{"formula": "InAl3AsSb3", "sg": "P1", "case": "neutral Al vacancy (site 2 of 3), 32-atom cell", "xc": "HSE06", "computed width of the largest electronic gap close to EF [eV]": 1.202, "computed ε(lowest unoccupied) − ε(highest occupied) [eV]": 0.000}
{"formula": "ullmannite-type IrSbSe", "sg": "P213", "case": "Ru substituting for Ir, 1 in 8", "xc": "HSE06", "computed width of the largest electronic gap close to EF [eV]": 1.801, "computed ε(lowest unoccupied) − ε(highest occupied) [eV]": 0.000}
{"formula": "tetragonal magnesium hafnium oxide (Mg₂HfO₄)", "sg": "I4₁/amd, No. 141", "xc": "HSE06", "computed width of the largest electronic gap close to EF [eV]": 6.138, "computed ε(lowest unoccupied) − ε(highest occupied) [eV]": 6.138}
{"formula": "rhombohedral GaAl₄As₂Sb₃", "sg": "R3m, No. 160", "case": "P substituting for Sb (P_Sb) (next to 3 Al and 1 Ga), on 1 of 12 sublattice sites", "xc": "SCAN", "computed width of the largest electronic gap close to EF [eV]": 0.625, "computed ε(lowest unoccupied) − ε(highest occupied) [eV]": 0.625}